DFT results

a-ZnSnO₃, reaction Sn-O + HF → Sn-F + H-O of one molecule with one Sn-O bond, at one 1.96 Å bond picked as typical, with the attacked Sn bonded to 5 O, and the leaving O to 1 Sn and 2 Zn at angles of 110° and 112° to the bond, before the molecule comes
functional: r²SCAN+rVV10
remark: a learned potential made the glass
Bader charge of the attacked Sn: 2.46 e
Bader charge of the leaving O: -1.24 e